DFT results

According to PBEsol, Li2HgCl3I (P1) has a cell volume per atom of 27 Å³ per atom.
According to PBEsol, SrCaNCl (R-3m) has a cell volume per atom of 20 Å³ per atom.
According to r²SCAN, ZnHg5Te6 (I222) has a cell volume per atom of 31 Å³ per atom.
At the r2SCAN+D3(BJ) level, Sr2Bi2Se7 (Imma) shows a cell volume per atom of 30 Å³ per atom.
At the optB86b-vdW level, Mg2SiGePSb3 (P1) shows a cell volume per atom of 28 Å³ per atom.
According to r²SCAN, Hf2BSe (R3m) has a cell volume per atom of 17 Å³ per atom.
At the mBEEF level, MoAl (Cmcm) shows a cell volume per atom of 15 Å³ per atom.
According to r2SCAN-L, TaP (tantalum monophosphide) (R3m) has a cell volume per atom of 16 Å³ per atom.